At the GGA-PBEsol level, MgTaPt2 in P4/mmm shows an electron-phonon resistivity at 300 K of 8.9 uOhm cm.
At the GGA-PBEsol level, AlNb₂V₃ in R3̄m (remark: doubtful) shows an electron-phonon resistivity at 300 K of 94.6 uOhm cm.
At the r²SCAN level, Mo₂Si₆Ti in C222 (remark: doubtful) shows an electron-phonon resistivity at 300 K of 76.3 uOhm cm.
According to GGA-PBEsol, RuTa₃W₂ in P3m1 has an electron-phonon resistivity at 300 K of 9.1 uOhm cm.